Calculated properties

MgHgSe2 (space group I-42d), uniaxially strained by +1% along [001] by PET-OMat-S (machine-learned potential) (remark: without LO-TO splitting) -> highest zone-center phonon 273 cm⁻¹
Ra2LaSbO6 (space group R-3), +1.5% strain along [11-20], no Poisson relaxation by r²SCAN (remark: doubtful; without LO-TO splitting) -> highest zone-center phonon 705 cm⁻¹